[DFT-HSE06] MgZnO2 (P3m1), +4.5% uniaxial strain along [0001], other dimensions held: calculated E_gap = 3.31 eV; vs experimental value: Mg0.5Zn0.5O (alloy): band gap 4.5 eV (film, metastable solid solution)
[DFT-r2SCAN] ordered WSi0.5Ge0.5 (No. 47): calculated E_gap = 0.00 eV
[PBEsol+SOC] Rb2AuBr (Fm-3m): calculated E_gap = 2.94 eV
[PBEsol+DMFT] Cu7Co intermetallic (No. 225) (remark: not the ground state): calculated E_gap = 0.00 eV
[DFT-HSE06] TlSe-type InKS2: calculated E_gap = 3.29 eV
[PBEsol+D3(BJ)] Cs2KLaF6 (cesium potassium lanthanum fluoride) (No. 225): calculated E_gap = 5.98 eV
[DFT-PBEsol] CuGaAl (I4mm): calculated E_gap = 0.00 eV
[HSE12s] Pt2Mo-type Ni2V, uniaxial strain ∥ [001]: +3%: calculated E_gap = 0.00 eV
[DFT (LDA)] CdAl2Te4 (cadmium aluminum telluride) (No. 125): calculated E_gap = 0.00 eV
[HISS] AgTe2S (No. 8): calculated E_gap = 0.00 eV
[DFT-HSE06] MnFe5 intermetallic (No. 216), pressurized to 5 GPa: calculated E_gap = 0.00 eV
[HSE06+D3(BJ)] AsF4 (No. 1), pressurized to 4.5 GPa: calculated E_gap = 6.62 eV
[DD-r2SCANH] AlGa3PAs3 (No. 25), biaxially strained by +3% in the (001) plane: calculated E_gap = 1.52 eV
[rev-vdW-DF2] AgGaSe2 (silver gallium selenide) (No. 115): calculated E_gap = 0.00 eV; vs experimental value: AgGaSe2 (chalcopyrite, I-42d): band gap 1.83 eV (300 K)
[DFT-HSE06] ZrPdNiGa intermetallic (No. 216), lattice parameters set to ZrPdNiSn values: calculated E_gap = 0.00 eV
[DFT-HSE06] TaNbCo4Al6 (I4/mmm), +1% biaxial strain in the (100) plane, other dimensions held: calculated E_gap = 0.00 eV
[AM05] LuScAu2O6 (lutetium scandium gold oxide) (No. 10), lattice parameters set to ScGaAu2O6 values: calculated E_gap = 0.44 eV
[r2SCAN-L] Ta2Al3 intermetallic (No. 83): calculated E_gap = 0.00 eV
[DFT-r2SCAN] Sn3GaIn2Zn2Sr2 (No. 5): calculated E_gap = 0.00 eV
[HSE06+D3] tetragonal CHN (I4mm), at 1.5 GPa: calculated E_gap = 8.07 eV
[MS2] AlGaPSb (No. 115): calculated E_gap = 0.74 eV
[DD-RSH-CAM] Pb2O3 (lead oxide) (No. 14): calculated E_gap = 2.38 eV
[MS1] Co4SbAs3S4 (P1): calculated E_gap = 1.10 eV
[GW (G0W0@r2SCAN)] ScZr2NbO8 (I-4): calculated E_gap = 4.92 eV
[B1WC] Ag2CuNbTe4 (silver copper niobium telluride) (No. 111): calculated E_gap = 1.75 eV
[DFT-r2SCAN] Sr3YAl8 intermetallic (No. 156), lattice parameters set to Ca3YAl8 values: calculated E_gap = 0.00 eV
[HSE12] antiperovskite SnSr3O (No. 221), uniaxial strain ∥ [001]: +0.8%: calculated E_gap = 0.35 eV
[DFT-HSE06] chalcopyrite MgSiP2 (No. 122), uniaxial strain ∥ [100]: +2%: calculated E_gap = 1.92 eV; vs experimental value: unstrained MgSiP2 (chalcopyrite, I-42d): band gap 2.03 eV (298 K, pseudodirect, E perpendicular to c, photoconductivity)
[r2SCAN+rVV10] AlSnTe3 (aluminum tin telluride) (No. 162), under biaxial strain of +2% in the (0001) plane, other dimensions fixed: calculated E_gap = 0.55 eV
[PBEsol0] 1T-PtS2 (No. 164): calculated E_gap = 1.92 eV; vs experimental value: band gap 0.95 eV
[PBE0] SrNiF6 (strontium nickel fluoride) (No. 166), under biaxial strain of -4.5% in the (11-20) plane, other dimensions fixed: calculated E_gap = 4.53 eV
[SCAN] TaGaAl2 intermetallic (No. 139): calculated E_gap = 0.00 eV